cubic Cs2AgYF6 [Fm-3m, #225]; r²SCAN shifted to the HSE06 gap; threshold energy for direct absorption of 10 per micrometer 8.47 eV; α_dir(589 nm) 0.00 per μm; photovoltaic efficiency limit of a 0.5 μm film from direct optical transitions 0.0 %